Calculated properties

The reaction Ti-O + NH3 → Ti-NH2 + H-O of one molecule with one Ti-O bond in TiSi2O6 glass (reactant state with the molecule at one representative scissile bond (1.93 Å), target Ti centre bound to 5 O, leaving-group O bound to 3 Ti at 92° and 128° to the scissile bond) was studied in r2SCAN+rVV10 (remark: a learned potential made the glass; other bonds change too), where its distance between the attacked Ti and the leaving O equals 1.84 Å, its distance of the molecule's nitrogen atom from the attacked titanium atom equals 3.29 Å, its r(N_mol···H_transferred) equals 1.02 Å and its distance of the transferred hydrogen atom from the leaving oxygen atom equals 2.92 Å.
The reaction Ti-O + HCl → Ti-Cl + H-O of one molecule with one Ti-O bond in SrTiO3 glass (one 1.8 Å bond selected for a low-lying TS, attacked Ti [5 O], leaving O [2 Ti, 1 Sr], angles 95°, 143° to the bond, product) was studied in r2SCAN+rVV10 (remark: a learned potential made the glass; other bonds change too; the molecule falls apart with no barrier; the attacked bond doesn't fully break), where its distance between the attacked Ti and the leaving O equals 2.10 Å, its distance of the molecule's chlorine atom from the attacked titanium atom equals 2.84 Å, its r(Cl_mol···H_transferred) equals 2.57 Å and its distance of the transferred hydrogen atom from the leaving oxygen atom equals 0.98 Å.